First-principles data

## tetragonal Sr2ZrTiO6 (P4/mmm), in the Ba2ZrTiO6 lattice
TM results
median of the energy distribution of optical transitions: 6.548 eV

## B2 CuTi
LDA (VWN) results
near-Fermi-level density of states (DOS, window half-width ≈ 0.2 eV): 1.298 states/eV per atom
mean Fermi velocity ⟨vF⟩: 2.411 10⁵ m/s
DOS spin polarization near EF: 5.81 %
maximum site-projected spin moment: 0.475 μB